Calculated properties

Ta2VP3 [P-6]
functional: PET-OMat-S (machine-learned potential)
bulk modulus K: 142 GPa

LiBSe2 [P3m1], +3% biaxial strain in the (0001) plane
functional: MACE-MPA-0 (machine-learned potential)
volume per atom: 19.6 Å3/atom

PdAuSn8 [C222], under biaxial strain of +1.5% in the (001) plane, other dimensions fixed
functional: DFT (PBE)
mean nearest-neighbor separation: 2.856 Å
shortest Au–neighbor distance in the first coordination shell: 2.927 Å
first-shell Au bond distance (max.): 2.959 Å

L12 Pt3Zn
functional: DFT (PBE)
mean density of states in a window of roughly ±0.2 eV centred on EF: 0.902 states/eV per atom
mean Fermi velocity ⟨vF⟩: 4.281 10⁵ m/s

Pt2CuAl6 [I4/mmm], (001) in-plane biaxial strain of +0.75%
functional: MACE-MPA-0 (machine-learned potential)
volume per atom: 17.1 Å3/atom

Ba2FeNbO6 [Amm2]
functional: DFT (r2SCAN)
calculated energy gap: 0.00 eV

MgNi2P [Pnma], +0.5% uniaxial strain along [001]
functional: PET-MAD-S 1.6 (machine-learned potential)
volume per atom: 12.6 Å3/atom

W3MoSe8 [Pmm2], at 1.5 GPa
functional: GLLB-SC
calculated energy gap: 1.14 eV

Au3CuSn4 [P-3m1]
functional: DFT (PBEsol)
E_f: -0.18 eV atom⁻¹

Li4AgInSi2 [R-3m]
functional: DFT (PBE)
mean density of states in a window of roughly ±0.2 eV centred on EF: 0.314 states/eV per atom

Fe7Co [Cmmm], shear strain of +3.6% between the [010] and [001] directions
functional: PET-OMat-S (machine-learned potential)
E_strain: 2.615 meV/atom
σ_shear: 2.046 GPa

Sn [P63/mmc]
functional: DFT (PBEsol)
elastic Debye temperature θD: 202.0 K
experiment: Sn (phase not stated): Debye temperature 199 K (calorimetric, low-temperature limit)